DFT results

* NiPrZn (P-62m), neutral Zn vacancy defect (Vac_Zn), Zn-rich: r2SCAN (remark: ends as Ni on Zn's site, 2.9 Å from a vacancy of Ni) change of net moment without 4f moments 0.0 μB
* NiIrPt (P4/nmm): r2SCAN field gradient Vzz (Ir) 2.87 ×10²¹ V/m², field gradient's asymmetry (Ir) 0.00